First-principles data

- unsupported 6-cation-layer (001) slab cleaved from ferroelectric o-HfO₂ (Pca21), polar axis c, 1×2 cell, with 2 × (OH⁻ added on the positive face and H⁺ added on the negative face), doped with 2 Nd for Hf and 1 O vacancy per 52 Å² cell, dopants in the outermost cation layer at the polarization's negative face: PBEsol on r²SCAN+rVV10 geometries (remark: the same calculation in r2SCAN+rVV10 missed its lab check; the doped film is only metastable with the dopants in the middle) segregation energy from the film's middle (negative if favorable) -0.532 eV per Nd